Simulation summary

Q: What does r2SCAN on an unrelaxed geometry taken from a crystal give for gaseous Mo2(O2CCF3)4 (from the crystal with space group P-1, 1 formula unit per primitive cell)?
A: The energy of the S = 1 state relative to the S = 0 state is 118 kJ/mol, the energy of the S = 2 state relative to the S = 0 state is 420 kJ/mol and the energy of the S = 3 state relative to the S = 0 state is 699 kJ/mol.

Task: estimate the r2SCAN on an unrelaxed geometry taken from a crystal result for gaseous Ti(C5H5)2(CH3Se)2 (CH3Se has SMILES C[Se-]) (from the crystal with space group P41212, 4 formula units per primitive cell).
Answer: energy of the S = 1 state relative to the S = 0 state 155 kJ/mol

Task: estimate the r2SCAN on an unrelaxed geometry taken from a crystal result for gaseous Ir(C5H6ClO2)3 (C5H6ClO2 has SMILES CC(=O)C(Cl)=C(C)[O-]) (from the crystal with space group C2/c, 2 formula units per primitive cell, hypothetical packing copied from the Fe analogue).
Answer: energy of the S = 1 state relative to the S = 0 state 219 kJ/mol

Task: estimate the r2SCAN on an unrelaxed geometry taken from a crystal result for gaseous Ti(C14H19)Cl3 (C14H19 has SMILES CC1=C(C)C(C)c2c1c(C)[c-](C)c2C) (from the crystal with space group P212121, 4 formula units per primitive cell).
Answer: energy of the S = 1 state relative to the S = 0 state 211 kJ/mol